Q: What does DFT (PBEsol) give for a Sb-on-In substitution in wurtzite InN (defect charge of +2)?
A: The Sb–N distance to the 4 nearest N neighbors is 2.04 Å.

Task: estimate the r2SCAN with a full core hole result for an O atom (neighbours Ga at 1.83 Å (which has 4 O), Ga at 1.93 Å (4 O), Ga at 2.02 Å (5 O); 2.38 Å from the defect) at an O vacancy (charge 0; the missing O was bonded to 4 Ga; nearest metals Ga at 1.4 Å, Ga at 2.0 Å, Ga at 2.1 Å, Ga at 2.2 Å and Ga at 3.4 Å) in amorphous Ga₂O₃ (a-Ga₂O₃) (remark: such values missed their lab check; a learned potential made the glass).
Answer: O K-edge absorption onset shift relative to the same atom without the defect -0.09 eV and O K-edge absorption centroid shift relative to the same atom without the defect -0.22 eV

Q: What does DFT (r2SCAN) give for Sn on In's site next to a vacancy of Zn in InGaZnO4 in P2/m (Ga and Zn ordered in rows, charge -1, on the In site with 6 O at 2.17 to 2.23 Å, atom: Sn with 6 O at 2.02 to 2.16 Å, part of the defect)?
A: The ground-state partial charge on tin from Bader analysis is 2.48 e.

Task: estimate the transition-state theory on HSE06-D3(BJ)//r2SCAN+rVV10 result for H2O adsorbed on a full inhibitor layer of pivalic acid (bound by tBuCOOH + OH* → C5H9O2* + H2O; 2.8 per nm²) on amorphous SiO2 with 4.1 OH per nm² (1.45 nm² cell, gas at 10 Pa) (remark: r2SCAN+rVV10 missed its lab check on layers' densities and losses; one patch of a glass that a learned potential made; the slab has a lower form).
Answer: log10 θeq of the intact molecule at 250 °C, neglecting reactions -6.5